Computed values

compound; space group; functional; mixing energy relative to AgAlGeSe₄ and AgAlGeS₄ in the I-4 structure [meV per atom]
AgAlGeSe2S2; C2; TM; 3.151